{"formula": "orthorhombic DyPN₂", "sg": "Pmmn, orthorhombic", "xc": "r2SCAN", "first-neighbor distance r(P–N) [Å]": 1.59, "first-neighbor distance r(Dy–N) [Å]": 2.38}
{"formula": "orthorhombic YMg₄Rh", "sg": "Pmma, orthorhombic", "xc": "r2SCAN", "first-neighbor distance r(Mg–Rh) [Å]": 2.64, "first-neighbor distance r(Y–Rh) [Å]": 2.73}